{"formula": "orthorhombic LiFe₂NbO₆", "sg": "Pbcn", "xc": "HSE06 hybrid DFT", "theoretical band gap [eV]": 3.29}
{"formula": "trigonal Co₃Pd₂O₇", "sg": "P3", "xc": "r2SCAN meta-GGA", "theoretical band gap [eV]": 0.00}
{"formula": "trigonal Ge₂TaSe₄", "sg": "P3̄m1", "xc": "r2SCAN+rVV10", "theoretical band gap [eV]": 0.00}
{"formula": "monoclinic BaNi₂HfO₆", "sg": "Pm", "xc": "r2SCAN+U", "theoretical band gap [eV]": 0.00}
{"formula": "trigonal BaIr₂O₆", "sg": "P3̄1m", "xc": "r2SCAN meta-GGA", "theoretical band gap [eV]": 0.00}
{"formula": "tetragonal Cu₂AuGe", "sg": "P4/mmm", "xc": "r2SCAN meta-GGA", "theoretical band gap [eV]": 0.00}
{"formula": "tetragonal K₂PdH₄", "sg": "I4/mmm", "xc": "HSE06 hybrid DFT", "theoretical band gap [eV]": 3.91}
{"formula": "Ca3La2N4", "sg": "Cmc21", "xc": "r2SCAN meta-GGA", "theoretical band gap [eV]": 1.39}
{"formula": "WAsO4", "sg": "C2/m", "xc": "r2SCAN meta-GGA", "theoretical band gap [eV]": 0.80}
{"formula": "orthorhombic Sc₂Ag₃Sb₃", "sg": "Cmcm", "xc": "r2SCAN+rVV10", "theoretical band gap [eV]": 0.00}
{"formula": "rhombohedral Ti₃Nb₂Mn₅", "sg": "R3̄m", "xc": "r2SCAN meta-GGA", "theoretical band gap [eV]": 0.00}
{"formula": "AlNbMoO7", "sg": "P41", "xc": "r2SCAN+rVV10", "theoretical band gap [eV]": 2.31}
{"formula": "Ba3PdSe4", "sg": "Pmmm", "xc": "HSE06 hybrid DFT", "theoretical band gap [eV]": 0.00}
{"formula": "TaVO4F2", "sg": "P1", "xc": "HSE06 hybrid DFT", "theoretical band gap [eV]": 4.22}
{"formula": "orthorhombic LuSc₃O₆", "sg": "I2₁2₁2₁", "xc": "r2SCAN meta-GGA", "theoretical band gap [eV]": 4.43}
{"formula": "orthorhombic ZrO(CO₃)", "sg": "Pnma", "xc": "r2SCAN+rVV10", "theoretical band gap [eV]": 4.37}
{"formula": "monoclinic AuCrF₇", "sg": "P2₁", "xc": "r2SCAN+U+rVV10", "theoretical band gap [eV]": 0.99}
{"formula": "monoclinic LaTi₃O₆", "sg": "P2₁/c", "xc": "r2SCAN+U", "theoretical band gap [eV]": 1.26}
{"formula": "monoclinic Ni₃GaAs₃", "sg": "Cm", "xc": "r2SCAN+rVV10", "theoretical band gap [eV]": 0.00}
{"formula": "rhombohedral KBiScRuO₆", "sg": "R3", "xc": "HSE06 hybrid DFT", "theoretical band gap [eV]": 1.98}
{"formula": "tetragonal SrLaAl", "sg": "P4̄m2", "xc": "r2SCAN meta-GGA", "theoretical band gap [eV]": 0.00}
{"formula": "orthorhombic Ti₃Cu₃Sb₄", "sg": "Cmcm", "xc": "r2SCAN+rVV10", "theoretical band gap [eV]": 0.00}
{"formula": "trigonal Cu₂MoTe₄", "sg": "P3m1", "case": "non-spin-polarized", "xc": "r2SCAN+rVV10", "theoretical band gap [eV]": 0.00}
{"formula": "orthorhombic Nb₂N₃", "sg": "Pnma", "xc": "HSE06 hybrid DFT", "theoretical band gap [eV]": 0.00}
{"formula": "rhombohedral Al₆B", "sg": "R3̄m", "xc": "r2SCAN meta-GGA", "theoretical band gap [eV]": 0.00}
{"formula": "orthorhombic NiSi₂N₃", "sg": "Cmc2₁", "xc": "r2SCAN meta-GGA", "theoretical band gap [eV]": 0.90}
{"formula": "tetragonal CsCoPdAs₂", "sg": "I4̄m2", "xc": "r2SCAN meta-GGA", "theoretical band gap [eV]": 0.00}
{"formula": "dolomite-type BaTi(BO₃)₂", "xc": "HSE06 hybrid DFT", "theoretical band gap [eV]": 4.24}
{"formula": "cubic Na₇VO₆", "sg": "P2₁3", "xc": "r2SCAN meta-GGA", "theoretical band gap [eV]": 2.35}
{"formula": "Cs2ZnSn", "sg": "P3121", "xc": "HSE06 hybrid DFT", "theoretical band gap [eV]": 0.85}
{"formula": "trigonal AgSbTeSe", "sg": "P3m1", "xc": "r2SCAN+rVV10", "theoretical band gap [eV]": 0.72}
{"formula": "cubic SiO₂", "sg": "Ia3̄d", "experiment": "SiO2 (amorphous, fused silica): band gap 9.0 eV (298 K)", "xc": "r2SCAN0", "theoretical band gap [eV]": 8.71}